crystal & symmetry & system & theory & remark & core-level Zr 3d binding-energy shift (relative to the perfect crystal) [eV] & initial-state part of the Zr 3d shift (relative to the perfect crystal) [eV] & final-state (screening) part of the Zr 3d shift (relative to the perfect crystal) [eV] \\
\hline
monoclinic zirconium dioxide & P2$_{1}$/c, no. 14 & Pd substitutional on Zr ($\mathrm{Pd_{Zr}}$), charge -2, atom: Zr with 7 O at 1.96 to 2.30 Å, 4.1 Å from the defect & r2SCAN ΔSCF & such values missed their lab check, which had only other elements & -0.67 & -0.64 & -0.03 \\